DFT results

| Compound | Space group | Case | Functional | Specific surface energy [J/m2] |
|---|---|---|---|---|
| LaO | Fm-3m | (110) slab, 5.4 Å slab | DFT (PBEsol) | 1.51 |